scalar-relativistic LDA gives an isolated pair of neutral Mo and Hf atoms (lowest electronic state found, spin-unrestricted) (remark: unlike r2SCAN's) a net number of unpaired spins (1.6 Å apart) of 0.00. scalar-relativistic MP2 gives an isolated neutral V–Ir atom pair (for the lowest-energy unrestricted determinant found) (remark: less sure, as one determinant describes the pair poorly; unlike r2SCAN's) a net number of unpaired spins (1.8 Å apart) of 0.00. scalar-relativistic MP2 gives an isolated neutral Zr–Pb atom pair (for the lowest-energy unrestricted determinant found) (remark: less sure, as one determinant describes the pair poorly; unlike r2SCAN's) a net number of unpaired spins (1.8 Å apart) of 0.00. scalar-relativistic MP2 gives an isolated pair of neutral N and Mn atoms (lowest electronic state found, spin-unrestricted) (remark: unlike r2SCAN's) a net number of unpaired spins (0.5 Å apart) of 0.00, a net number of unpaired spins (0.7 Å apart) of 0.00, a net number of unpaired spins (0.8 Å apart) of 0.00 and a net number of unpaired spins (1.4 Å apart) of 2. scalar-relativistic r²SCAN gives an isolated pair of neutral O and Cu atoms (lowest electronic state found, spin-unrestricted) a net number of unpaired spins (0.125 Å apart) of 1, a net number of unpaired spins (0.15 Å apart) of 1, a net number of unpaired spins (0.2 Å apart) of 1, a net number of unpaired spins (0.25 Å apart) of 1, a net number of unpaired spins (0.3 Å apart) of 1 and a net number of unpaired spins (0.35 Å apart) of 1. scalar-relativistic PBE0 predicts that a single gas-phase pair of neutral O atoms (for the lowest-energy unrestricted determinant found) (remark: unlike r2SCAN's) has a net number of unpaired spins (0.5 Å apart) of 0.00. scalar-relativistic Hartree-Fock gives a single gas-phase pair of neutral Co atoms (for the lowest-energy unrestricted determinant found) (remark: unlike r2SCAN's) a net number of unpaired spins (0.3 Å apart) of 2, a net number of unpaired spins (0.35 Å apart) of 4, a net number of unpaired spins (1.3 Å apart) of 6, a net number of unpaired spins (1.4 Å apart) of 6, a net number of unpaired spins (1.5 Å apart) of 6 and a net number of unpaired spins (1.6 Å apart) of 6. scalar-relativistic PBE0 gives an isolated neutral Br–Ba atom pair (for the lowest-energy unrestricted determinant found) (remark: unlike r2SCAN's) a net number of unpaired spins (1.4 Å apart) of 1. scalar-relativistic Hartree-Fock predicts that an isolated pair of neutral In and La atoms (lowest electronic state found, spin-unrestricted) (remark: unlike r2SCAN's) has a net number of unpaired spins (0.35 Å apart) of 2, a net number of unpaired spins (0.6 Å apart) of 6, a net number of unpaired spins (1 Å apart) of 2, a net number of unpaired spins (2.2 Å apart) of 2 and a net number of unpaired spins (2.4 Å apart) of 4. scalar-relativistic Hartree-Fock predicts that an isolated neutral Rb–Ta atom pair (for the lowest-energy unrestricted determinant found) (remark: unlike r2SCAN's) has a net number of unpaired spins (1.2 Å apart) of 4, a net number of unpaired spins (2 Å apart) of 6, a net number of unpaired spins (2.2 Å apart) of 6, a net number of unpaired spins (2.4 Å apart) of 6 and a net number of unpaired spins (2.6 Å apart) of 6. scalar-relativistic r²SCAN predicts that an isolated pair of neutral C and Ta atoms (lowest electronic state found, spin-unrestricted) has a net number of unpaired spins (0.5 Å apart) of 1, a net number of unpaired spins (0.6 Å apart) of 3, a net number of unpaired spins (0.7 Å apart) of 3, a net number of unpaired spins (0.8 Å apart) of 3, a net number of unpaired spins (0.9 Å apart) of 3 and a net number of unpaired spins (1 Å apart) of 3. scalar-relativistic LDA gives an isolated pair of neutral Ca and Zr atoms (lowest electronic state found, spin-unrestricted) (remark: unlike r2SCAN's) a net number of unpaired spins (0.6 Å apart) of 0.00, a net number of unpaired spins (0.8 Å apart) of 0.00, a net number of unpaired spins (1 Å apart) of 2, a net number of unpaired spins (1.8 Å apart) of 0.00 and a net number of unpaired spins (2 Å apart) of 0.00.